Formula & Symmetry & Case & Method & Remark & Result \\
\hline
SiO$_2$(101) (α-cristobalite, 4.9 single silanols/nm²) & - & band of the rock of CH3 bonded to Si (the 3rd highest in wavenumber of 4 such; one mode per cell) at the reacting site after the step O-H* + SiMe3Cl → O-SiMe2Cl* + CH4, cell covering 1.6 square nanometres & PBEsol & such values missed their lab check in r2SCAN+rVV10; the product may have lower forms & harmonic wavenumber 721 1/cm \\
freestanding HfO$_2$ membrane with (110) faces and 8 cation layers, derived from the polar oIII polymorph (Pca2_1) & - & polar axis along c, 1 HF adsorbed on each surface per 36 Å² cell & r2SCAN+rVV10 & not checked against measurements & average bond length of surface F bonded to 1 cation 1.95 Å; average Bader charge q(F) at surface sites with 1 nearest-neighbour cation -0.73 e; avg. bond length of surface O (CN = 3) 2.09 Å; mean net Bader charge of surface O coordinated to 3 metal atoms -1.30 e; average metal–OH bond length of surface μ_2-OH 2.18 Å; average Bader charge on surface OH groups coordinated to 2 metal atoms -0.68 e \\
HNMe2 adsorbed on bare Si(100), with buckled dimers (p(2×2)) & - & molecularly adsorbed at 0.85 per nm² & RPBE-D3//r2SCAN+rVV10 & the same calculation in r2SCAN+rVV10 missed its lab check & binding energy to the surface (negative if bound) -1.65 eV \\
CoSi$_2$(110) (CaF2 structure) with 1 C_ads per cell & - & simulation cell covering 120 Å² of surface & r2SCAN + Boltzmann transport & this method missed its lab check on pure metals; the bare face reconstructs in this cell & 1 - p (0 for a specular surface) 0.750; Δρ·d per surface, thick-film limit, averaged over current directions 13.01 μΩ cm nm; dρ/d(1/t) per surface in the thick-film limit, J ∥ [1-10] 13.04 μΩ cm nm; dρ/d(1/t) per surface in the thick-film limit, J ∥ [001] 13.01 μΩ cm nm; diffuse scattering cross-section per defect, σ$_{diff}$ 54.0 Å²; rise in ρd above the clean-surface value, normalised to one defect per nm² 9.36 μΩ cm nm \\
InGaZnO$_4$ in the amorphous state & - & In atom (neighbours O at 2.06, 2.07, 2.11 and 2.64 Å; nearest metal Ga at 3.28 Å; 1.91 Å from the defect) with the most spin in its sphere at an O vacancy (charge +1; the missing O was bonded to 2 In and 1 Ga; nearest metals In at 1.9 Å, In at 2.0 Å, Ga at 2.6 Å, Ga at 2.7 Å and In at 3.5 Å) & r2SCAN & not checked against measurements; a learned potential made the glass; this method's Ga and In couplings were 30 to 70% too small in two measured radicals; the isotropic part lacks core polarization & ¹¹⁵In Fermi contact hyperfine coupling 2782 MHz; ¹¹⁵In hyperfine interaction along the principal axis of weakest coupling 2711 MHz; A$_{mid}$(¹¹⁵In) (hyperfine principal value of intermediate magnitude) 2711 MHz; ¹¹⁵In A-tensor principal value (largest by absolute value) 2923 MHz \\
Ru & P6$_3$/mmc, #194 & free-standing (0001) slab, 2.99 nm thick,, thickness 14 ML, temperature 300 K, current direction [11-20] & PBEsol on rescaled r2SCAN geometries & not checked against measurements & ballistic conductance per unit width at E − E$_F$ = -0.2 eV 56.5 G₀/nm; ballistic conductance per unit width at E − E$_F$ = -0.1 eV 56.3 G₀/nm; ballistic conductance per unit width at E − E$_F$ = +0.1 eV 59.2 G₀/nm; ballistic conductance per unit width at E − E$_F$ = +0.2 eV 59.5 G₀/nm \\
W$_2$N & I4$_1$/amd, #141 & randomly distributed substitutional H on N sites, N-site fraction 19%, overall site fraction 6.2/100 & PBEsol & - & closest H···H contact 2.78 Å; closest H···N contact 2.86 Å; closest H···W contact 1.97 Å; closest N···N contact 2.76 Å; closest N···W contact 2.06 Å; closest W···W contact 2.63 Å \\
amorphous Al$_2$O$_3$ with 7.2×10¹⁴ OH/cm² & - & reaction C4H12NSi* + H2 → C4H13NSi + H* at a full inhibitor layer of bis(dimethylamino)dimethylsilane (bound by SiMe2(NMe2)2 + H* → SiC4H12N* + C2H7N; 1.8 per nm²), 10 Pa gas pressure, 1.11 nm² cell & transition-state theory on r2SCAN+rVV10 & this method missed its lab check on layers' densities and losses; one patch of a glass that a learned potential made; the slab has a lower form; with estimated vibrations & log10(net TOF / s⁻¹) at 150 °C, without competing reactions -25.7; log10(net TOF / s⁻¹) at 250 °C, without competing reactions -20.1; log10(net TOF / s⁻¹) at 350 °C, without competing reactions -16.2; log10(net TOF / s⁻¹) at 450 °C, without competing reactions -13.4 \\
second transition state in the aqueous cleavage of the B-O bond of B(OH)2-OSi(OH)3 (a cluster model of borosilicate glass) by NH3 & - & 3 further explicit waters, etchant at 1 mol/L, associative path; at this point: 3 H transfers & ωB97M-V/SMD//B3LYP-D4 & - & WBI(B–O_leaving) 0.70; q$_{IAO}$(central B) 0.88 e; q$_{IAO}$(leaving O) -0.81 e \\
Pca2₁ HfO$_2$ with 6.25% Ti on the cation sites & - & epitaxially strained to the (111) plane of the polar phase at +1% biaxial strain, in its own lowest-energy orientation, single Hf$_{30}$Ti$_2$O$_{64}$ SQS & LDA & not checked against measurements & ΔE relative to the polar Pca2_1 film 0.0 meV per formula unit \\
gaseous SbO2(OH) & - & name: hydroxodioxoantimony & ωB97X-D3(BJ) & - & ZPVE 0.514 eV; minimum harmonic frequency ω$_{min}$ 179 1/cm; maximum harmonic vibrational wavenumber 3832 1/cm \\
gaseous SnMe3(CH2SiMe3) & - & name: trimethyl(trimethylsilylmethyl)tin & binary-encounter-Bethe (BEB) theory on Hartree-Fock orbitals with an ωB97M-V threshold & not checked against measurements & total electron impact ionisation cross-section at 10 eV 0.165 Å²; total electron impact ionisation cross-section at 12 eV 1.01 Å²; total electron impact ionisation cross-section at 15 eV 3.34 Å²; total electron impact ionisation cross-section at 20 eV 10.0 Å²; total electron impact ionisation cross-section at 30 eV 19.1 Å²; total electron impact ionisation cross-section at 50 eV 26.2 Å² \\